* AlAs, Si substituting for Al, 1E20 defects/cc, defect charge +1, free-carrier scattering off: PBEsol (partly with r2SCAN force constants) + T-matrix and Boltzmann transport (remark: the same calculation in r2SCAN missed its lab check on dopants that give free carriers) lattice thermal conductivity κ_L at 300 K in the mass-only approximation for defect scattering 70.5 W/(m K)
* 3C-SiC [F-43m], B on Si's site, charge -1, no free-carrier scattering, 1e20 defects/cm³: HSE06 (partly with r2SCAN force constants) + T-matrix and Boltzmann transport (remark: the same calculation in r2SCAN missed its lab check on dopants that give free carriers) lattice thermal conductivity κ_L at 300 K in the mass-only approximation for defect scattering 449 W/(m K)
* monoclinic HfO2 [P21/c], H on O's site, threefold O site, charge -1, H relaxed off the site, no free-carrier scattering, 1e20 defects/cm³, axes a < b < c: r2SCAN + T-matrix and Boltzmann transport (remark: this method missed its lab check on dopants that give free carriers; the defect's scattering is probably a little low; the change in the bonds probably reaches beyond the atoms calculated; the host's anharmonic force constants fit less well than usual) κ_L along a at 300 K 10.2 W/(m K), b-axis lattice thermal conductivity κ_lat at 300 K 10.9 W/(m K), lattice thermal conductivity κ_L along c* at 300 K 8.83 W/(m K)
* rutile GeO₂, As substituting for Ge, q = +1, without phonon-carrier scattering, orientational average: PBEsol (partly with r2SCAN force constants) + T-matrix and Boltzmann transport (remark: the same calculation in r2SCAN missed its lab check on dopants that give free carriers; the defect's scattering is probably a little low; the change in the bonds probably reaches beyond the atoms calculated) lattice thermal conductivity κ_L (300 K, 1e17 defects/cm³) 44.9 W/(m K), 300 K lattice thermal conductivity at a defect density of 1E18 cm-3 44.9 W/(m K), lattice thermal conductivity at 300 K for a defect concentration of 1 × 10¹⁹ cm⁻³ 44.8 W/(m K), 300 K lattice thermal conductivity at a defect density of 1E20 cm-3 43.3 W/(m K), κ_ph (T = 300 K, n_def = 1 × 10²¹ cm⁻³) 34.8 W/(m K)
* AlN, Cd substituting for Al, q = -1, without phonon-carrier scattering, orientational average: PBEsol (partly with r2SCAN force constants) + T-matrix and Boltzmann transport (remark: the same calculation in r2SCAN missed its lab check on dopants that give free carriers; the defect's scattering is probably a little low; from a small supercell, whose images affect the defect strongly) lattice thermal conductivity κ_L (300 K, 1e17 defects/cm³) 310 W/(m K), 300 K lattice thermal conductivity at a defect density of 1E18 cm-3 295 W/(m K), lattice thermal conductivity at 300 K for a defect concentration of 1 × 10¹⁹ cm⁻³ 239 W/(m K), 300 K lattice thermal conductivity at a defect density of 1E20 cm-3 121 W/(m K), κ_ph (T = 300 K, n_def = 1 × 10²¹ cm⁻³) 35.0 W/(m K)
* rhombohedral ZnInGaO₄ [R3m], P substituting for O, direction-averaged, ordered crystal model, O site in a 3 Ga/1 Zn coordination shell, off-centre relaxation of P, defect charge q = +1, N_def = 1×10^20 cm^-3, phonon-electron scattering omitted: r2SCAN + T-matrix and Boltzmann transport (remark: this method missed its lab check on dopants that give free carriers; the real, disordered material conducts heat much less well) lattice thermal conductivity κ_L at 300 K in the mass-only approximation for defect scattering 24.6 W/(m K)
* C [Fd-3m], interstitial Ni, neutral, 1e20 defects/cm³: PBEsol (partly with r2SCAN force constants) + T-matrix and Boltzmann transport (remark: the same calculation in r2SCAN missed its lab check; from a small supercell, whose images affect the defect strongly) κ_L (300 K, boundary MFP 20 nm) 59.1 W/(m K), κ_L (300 K, boundary MFP 100 nm) 142 W/(m K), κ_L (300 K, boundary MFP 1000 nm) 236 W/(m K)
* InP, Sn substituting for P, 1E20 defects/cc, defect charge -1, free-carrier scattering off: r2SCAN + T-matrix and Boltzmann transport (remark: this method missed its lab check on dopants that give free carriers; the defect's scattering is probably a little low) κ_L (300 K, defect IFC perturbation only) 35.2 W/(m K)